Computed values

According to PBE, orthorhombic ordered Mg$_{0.5}$Zn$_{0.5}$O (Pmn2$_{1}$) has a lattice constant a of 3.293 Å, a lattice constant b of 5.554 Å, a lattice constant c of 5.603 Å, a density of 3.943 g/cm³, a mean distance to the nearest neighbour of 1.969 Å and a shortest distance from O to its first shell of neighbours of 1.968 Å.

At the PBE level, orthorhombic HfZr$_{2}$CN$_{2}$ (Immm) shows a lattice constant a of 3.264 Å, a lattice constant b of 4.609 Å, a lattice constant c of 9.816 Å, a density of 9.019 g/cm³ and a mean distance to the nearest neighbour of 2.285 Å.